Calculated properties

When the thermal ALD cycle W(C6H6)2 / purge / N2O / purge for W on W(110) (doses: 10 Pa for 2 s then 100 Pa for 10 s, with 5 s purges) is calculated with a mean-field microkinetic model on optB88-vdW//rev-vdW-DF2 (worse than guessing on published processes) (remark: this model missed its lab check; the model has no sink for the precursor's carbon, so any that stays limits growth; saturation is unsure, as dense layers rebuild the surface; self-limited growth), the net W growth per cycle (400 °C) is 2.7 atoms/nm².